DFT results

At the HSEsol level, Sn2PtSe6 [R-3, #148] shows a conduction-band effective mass of 0.73 mₑ.